Calculated properties

- wurtzite AlN in P63mc, Hf on Al's site next to O on N's site, charge +1, spin 1/2, about C1 symmetry, nucleus: Al with 4 N at 1.88 to 1.90 Å, 5.28 Å from the atom with the most spin: DD-PBE0 on HSE06 geometries (remark: the isotropic part lacks core polarization) ²⁷Al isotropic hyperfine coupling constant 27.9 MHz, axial part b of the aluminum-27 hyperfine interaction (A∥ = A_iso + 2b) 1.48 MHz
- sapphire (aluminum(III) oxide), vanadium incorporated on the Al sublattice, charge 0, spin 1, about C3 symmetry, nucleus: Al with 6 O at 1.85 to 1.97 Å, 2.81 Å from the atom with the most spin, mean of 3 alike: DD-PBE0 on HSE06 geometries (remark: the isotropic part lacks core polarization) ²⁷Al isotropic hyperfine coupling constant 2.43 MHz, axial part b of the aluminum-27 hyperfine interaction (A∥ = A_iso + 2b) 0.87 MHz